Within HSE06 on r2SCAN geometries, an O atom (neighbours Zn at 1.99 Å (which has 4 O), Zn at 2.01 Å (4 O), Zn at 2.05 Å (4 O), In at 2.17 Å (5 O); 2.59 Å from the defect) at an O vacancy (charge +2; the missing O was bonded to 1 In and 3 Zn; nearest metals Zn at 1.9 Å, Zn at 2.3 Å, In at 2.3 Å, Zn at 2.6 Å and Zn at 2.9 Å) in In-Zn-O in the amorphous phase (In:Zn at. ratio 1:2) (remark: such values missed their lab check; a learned potential made the glass) is found to have a C_Q (e²qQ/h) of ¹⁷O of -2.47 MHz and an asymmetry parameter η of the electric field gradient tensor of 0.83.
An O atom (bonded to 2 In and 2 Zn; 3.43 Å from the defect) at interstitial H (charge -1; as a hydroxyl; nearest metals Zn at 2.5 Å, Zn at 2.6 Å, Zn at 2.6 Å, Ga at 2.7 Å and In at 2.7 Å) in amorphous In-Ga-Zn oxide (In:Ga:Zn = 2:1:3) was studied in DFT (r2SCAN) (remark: such values missed their lab check; a learned potential made the glass; it may ionize in a larger cell; metals trap two of the electrons, and in HSE06 such forms are almost never as stable as charge +1; the sign means little, as η is near 1), where its C_Q (e²qQ/h) of ¹⁷O equals -2.16 MHz and its asymmetry parameter η of the electric field gradient tensor equals 0.94.
An O atom (bonded to 2 In and 2 Zn; 3.41 Å from the defect) at an O vacancy (charge +2; the missing O was bonded to 1 In and 3 Zn; nearest metals Zn at 2.1 Å, Zn at 2.1 Å, In at 2.5 Å, Zn at 2.8 Å and In at 3.3 Å) in In-Zn-O in the amorphous phase (In:Zn at. ratio 1:3) was studied in DFT (r2SCAN) (remark: such values missed their lab check; a learned potential made the glass), where its C_Q (e²qQ/h) of ¹⁷O equals 2.63 MHz and its asymmetry parameter η of the electric field gradient tensor equals 0.75.
An O atom (bonded to 3 In at 2.04 to 2.10 Å) in amorphous mixed oxide of indium, gallium and zinc in the atomic proportions 3:2:1 (no defects, quench #3) was studied in r2SCAN with semicore states (remark: such values missed their lab check; a learned potential made the glass), where its C_Q (e²qQ/h) of ¹⁷O equals 5.50 MHz.
Within DFT (r2SCAN), an O atom (bonded to 1 In and 2 Ga; 2.71 Å from the defect) at an O vacancy (charge 0; the missing O was bonded to 3 In and 1 Ga; nearest metals Ga at 1.6 Å, In at 2.1 Å, In at 2.6 Å, In at 2.6 Å and Ga at 3.6 Å) in In-Ga-O in the amorphous phase (In:Ga at. ratio 1:1) (remark: such values missed their lab check; a learned potential made the glass) is found to have a C_Q (e²qQ/h) of ¹⁷O of 4.91 MHz and an asymmetry parameter η of the electric field gradient tensor of 0.09.
An O atom (bonded to 3 Ga; 3.68 Å from the defect) at interstitial H (charge -1; as H on metal; nearest metals Ga at 1.6 Å, Ga at 2.0 Å, Ga at 2.7 Å, Ga at 2.9 Å and Ga at 2.9 Å) in amorphous Ga2O3 was studied in LAK on r2SCAN geometries (remark: such values missed their lab check; a learned potential made the glass; usually not the lowest form at this charge), where its C_Q (e²qQ/h) of ¹⁷O equals 5.73 MHz.
Within HSE06 on r2SCAN geometries, an O atom (bonded to 2 Ga and 1 Zn; to 2 Ga without the defect; 2.48 Å from the defect) at an O vacancy with one H 4.2 Å away (charge -1; as H on metal; the missing O was bonded to 2 In and 2 Ga; the metals nearest to the vacant site are In at 1.6 Å, Zn at 1.8 Å, Ga at 1.9 Å, Ga at 3.1 Å and Ga at 3.6 Å) in amorphous mixed oxide of indium, gallium and zinc in the atomic proportions 2:3:1 (remark: such values missed their lab check; a learned potential made the glass; it may ionize in a larger cell; metals trap two of the electrons, and in HSE06 such forms are almost never as stable as charge +1) is found to have a C_Q (e²qQ/h) of ¹⁷O of 5.25 MHz.
Within LAK on r2SCAN geometries, an O atom (bonded to 3 In; 3.51 Å from the defect) at interstitial H (charge -1; as a hydroxyl; nearest metals In at 2.5 Å, Ga at 2.6 Å, In at 2.6 Å, In at 2.7 Å and In at 3.3 Å) in In-Ga-O in the amorphous phase (In:Ga at. ratio 2:1) (remark: such values missed their lab check; a learned potential made the glass; metals trap two of the electrons, and in HSE06 such forms are almost never as stable as charge +1) is found to have a C_Q (e²qQ/h) of ¹⁷O of 4.00 MHz.
Within r2SCAN with semicore states, an O atom (bonded to 1 Ga and 3 Zn at 1.87 to 2.18 Å) in amorphous mixed oxide of indium, gallium and zinc in the atomic proportions 2:1:2 (no defects, quench #7) (remark: such values missed their lab check; a learned potential made the glass) is found to have a C_Q (e²qQ/h) of ¹⁷O of 3.40 MHz.
An O atom (bonded to 1 Ga and 3 Zn; 3.27 Å from the defect) at interstitial H (charge -1; as H on metal; nearest metals Zn at 1.6 Å, Zn at 1.7 Å, Ga at 2.5 Å, Zn at 2.9 Å and Zn at 2.9 Å) in Ga-Zn-O in the amorphous phase (Ga:Zn at. ratio 1:2) was studied in LAK on r2SCAN geometries (remark: such values missed their lab check; a learned potential made the glass; usually not the lowest form at this charge; includes a lasting rearrangement of the glass; the sign means little, as η is near 1), where its C_Q (e²qQ/h) of ¹⁷O equals 1.92 MHz.
An O atom (bonded to 1 In, 2 Ga and 1 Zn; 3.48 Å from the defect) at interstitial H (charge -1; as a hydroxyl; nearest metals Ga at 2.5 Å, Zn at 2.7 Å, In at 2.7 Å, Ga at 3.0 Å and In at 3.0 Å) in amorphous mixed oxide of indium, gallium and zinc in the atomic proportions 1:4:1 was studied in LAK on r2SCAN geometries (remark: such values missed their lab check; a learned potential made the glass; it may ionize in a larger cell; metals trap two of the electrons, and in HSE06 such forms are almost never as stable as charge +1; includes a lasting rearrangement of the glass), where its C_Q (e²qQ/h) of ¹⁷O equals 3.02 MHz.
Within HSE06 on r2SCAN geometries, an O atom (bonded to 4 In; 3.16 Å from the defect) at an O vacancy holding one H (charge +1; as H on metal; the missing O was bonded to 3 In; nearest metals In at 2.0 Å, In at 2.3 Å, In at 2.4 Å, In at 3.1 Å and In at 3.2 Å) in amorphous In-Zn oxide (In:Zn = 2:1) (remark: such values missed their lab check; a learned potential made the glass; the structure isn't a minimum in HSE06) is found to have a C_Q (e²qQ/h) of ¹⁷O of 3.37 MHz.